BaGeO3 (space group P212121), (001) surface, 12.8 Å film by PBEsol => E_vac − E_CBM 1.8 eV